## NbNiRh in Amm2, #38
DFT-r2SCAN results
G-modulus: 67.2 GPa
tensile modulus: 184 GPa
transverse contraction ratio: 0.37
density ρ: 10 g cm⁻³
bulk modulus: 228 GPa
universal elastic anisotropy (A$_{U}$): 2.0

## AgAs$_{2}$AuCs$_{4}$ in C2/m, #12
DFT-HSE06 results
computed energy gap: 1.49 eV

## GeRu in Pm$\bar{3}$m, #221
DFT-r2SCAN results
average Bader volume of Ru: 15.2 Å3
average Bader volume of Ge: 12.1 Å3

## Co$_{4}$GaV$_{3}$ in P4/mmm, #123
DFT-r2SCAN results
Ga quadrupolar coupling magnitude: 2.57 MHz
highest NQR transition frequency for Ga: 1.29 MHz

## ClIrLa$_{2}$ in R$\bar{3}$m, #166
r2SCAN+rVV10 results
product of resistivity and electron mean free path along the least favourable axis: 181 ×10⁻¹⁶ Ω m²

## CsErS$_{2}$ in R$\bar{3}$m, #166
r2SCAN+rVV10 results
S quadrupolar coupling magnitude: 0.547 MHz
highest NQR transition frequency for S: 0.274 MHz

## Cr$_{3}$Na$_{4}$NiSe$_{8}$ in R$\bar{3}$m, #166
DFT-r2SCAN results
minimum Ni–Se interatomic distance: 2.52 Å
minimum Cr–Se interatomic distance: 2.55 Å
minimum Na–Se interatomic distance: 2.94 Å

## Cs2YbFe(CN)6 in Fm-3m
DFT-r2SCAN results
average Bader volume of Cs: 42.9 Å3
average Bader volume of Yb: 14.4 Å3
average Bader volume of Fe: 7.8 Å3
average Bader volume of C: 10.7 Å3
average Bader volume of N: 23.2 Å3

## CuPZr in P$\bar{6}$m2, #187
DFT-r2SCAN results
zirconium 4d occupation number per atom: 3.3
centroid of the occupied Zr 4d PDOS (E$_{F}$ = 0): -3.03 eV
copper 3d occupation number per atom: 9.5
centroid of the occupied Cu 3d PDOS (E$_{F}$ = 0): -4.76 eV
phosphorus 3p occupation number per atom: 3.9
centroid of the occupied P 3p PDOS (E$_{F}$ = 0): -5.19 eV

## Ba$_{2}$Ge$_{2}$SrZn$_{2}$ in R$\bar{3}$m, #166
r2SCAN+rVV10 results
G-modulus: 12.5 GPa
tensile modulus: 32.9 GPa
transverse contraction ratio: 0.32
density ρ: 4.80 g cm⁻³
bulk modulus: 29.4 GPa
universal elastic anisotropy (A$_{U}$): 18

## Bi$_{2}$BrO$_{4}$Tl in P4/mmm, #123
DFT-r2SCAN results
splitting of the top two valence bands: 0.62 eV

## Ba$_{3}$InO$_{9}$Rh$_{2}$ in P6$_{3}$/mmc, #194
DFT-r2SCAN results
average Bader volume of Ba: 22.4 Å3
average Bader volume of In: 10.6 Å3
average Bader volume of Rh: 10.1 Å3
average Bader volume of O: 12.6 Å3